Formula & Symmetry & Method & Bulk modulus B$_{0}$ [GPa] \\
\hline
Cd1 Rb1 Se3 Tl1 & C2/c & r2SCAN+rVV10 & 27 \\
Co7 Ni1 & P$\bar{6}$m2 & DFT-r2SCAN & 227 \\
Rb12Th6Se19 & P-1 & r2SCAN+rVV10 & 31 \\
O4 V3 & I4$_{1}$32 & DFT-r2SCAN & 162 \\
CdI2-type RhTe$_{2}$ & - & r2SCAN+rVV10 & 60 \\
Ta10Ga5GeC2 & Amm2 & DFT-r2SCAN & 212 \\
Ir1 La1 Os3 Sb12 & R$\bar{3}$ & DFT-r2SCAN & 112 \\
C4 Hf8 N3 & C2/m & DFT-r2SCAN & 239 \\
YGe2 & I41/amd & DFT-PBEsol & 78 \\
As1 Ho3 O7 & C2/m & DFT-r2SCAN & 126 \\
Cs2 Li1 O4 V1 & Cmc2$_{1}$ & DFT-r2SCAN & 33 \\
Bi1 Cs1 Sn1 & Imm2 & DFT-r2SCAN & 11 \\
Al1 In4 Li1 S5 Se3 & R3m & r2SCAN+rVV10 & 67 \\
Ge1 Mn2 N3 & Cmc2$_{1}$ & DFT-r2SCAN & 157 \\
Ga2 Ge1 P4 Zn1 & I$\bar{4}$ & DFT-r2SCAN & 86 \\
O2 S2 Sn1 Y2 & R$\bar{3}$m & DFT-r2SCAN & 99 \\
Be1 Pd1 Se2 & P$\bar{4}$m2 & DFT-r2SCAN & 85 \\
Ca1 Fe4 Na6 O24 P6 Sr1 & R$\bar{3}$ & r2SCAN+U & 100 \\
C2 Mo1 O1 Ti2 & P6$_{3}$/mmc & DFT-PBEsol & 285 \\
Be2 C3 Si2 & P4$_{2}$/nmc & DFT-r2SCAN & 209 \\
Ni7O10 & P2/m & r2SCAN+U & 121 \\
Nb4 O5 Ti1 & P4/mmm & DFT-r2SCAN & 254 \\
H1 P1 Pt1 Se1 & Pc & DFT-r2SCAN & 37 \\
Ac2Be2O5 & C2/c & DFT-r2SCAN & 146 \\
Ag1 B3 Re2 & P$\bar{3}$m1 & r2SCAN+rVV10 & 246 \\
NdMoN3 & Pna21 & DFT-r2SCAN & 156 \\
YZr2Pt2AuSb4 & Cc & DFT-r2SCAN & 114 \\
MnFeSi2 & P21 & DFT-r2SCAN & 194 \\
ZrSnSe3 & R-3 & r2SCAN+rVV10 & 57 \\
Be4Al7CrO16 & Pm & r2SCAN+U & 235 \\
Cu15 Sc1 Y2 & P6/mmm & DFT-r2SCAN & 127 \\
Al1 Bi1 S4 Zn1 & P4/nnc & r2SCAN+rVV10 & 43 \\